Calculated properties

formula	space group	system	method	high-frequency dielectric constant used as input to AMSET
LuNaTe2	R-3m	-	perturbation theory (r2SCAN)	6.6
As4BeMgSi2	I-4	temperature: 900, bands: hse06, carriers: holes, doping: 19	perturbation theory (r2SCAN)	9.4
CdMg3Te4	P-4m2	temperature: 600, bands: hse06, carriers: electrons, doping: 19	perturbation theory (r2SCAN)	5.5
Cu2MgS2Se2Si	C2	-	perturbation theory (r2SCAN)	6.6
Ag3As2CsK2	R-3m	-	perturbation theory (r2SCAN)	7.3
BaGa3LaO7	Cmm2	-	perturbation theory (r2SCAN)	3.5
Be4CdTe5	I-4	temperature: 900, bands: hse06, carriers: electrons, doping: 19	perturbation theory (r2SCAN)	7.1
KLaTe2	R-3m	-	perturbation theory (r2SCAN)	5.7